Calculated properties

When La2PdPt2 (Immm, no. 71) is calculated with DFT (r2SCAN), the bulk modulus K is 99 GPa.

When Sr2Cu4AgAs3 (P-4m2, no. 115) is calculated with hybrid DFT (HSE06), the computed energy band gap is 0.0 eV.

When SrCuScTe2S (Cmcm) is calculated with DFT (r2SCAN), the per-atom electron population of the occupied Cu(3d) states is 9.8, the Cu 3d-band center vs. VBM (occupied states) is -2.38 eV, the per-atom electron population of the occupied Sc(3d) states is 1.7, the Sc 3d-band center vs. VBM (occupied states) is -2.80 eV, the per-atom electron population of the occupied Te(5s) states is 1.8 and the Te 5s-band center vs. VBM (occupied states) is -11.15 eV.

When RbRa2Fe2F9 (P1, no. 1) is calculated with r2SCAN+U, the energy separation to the next valence band of the same spin is 1.76 eV and the energy spacing ΔE between the α- and β-spin valence-band tops is 0.06 eV.